With HSEsol, we obtain for Ca4AsBr5 [C2/m] a total magnetic moment per atom of 0.00 μ_B/atom.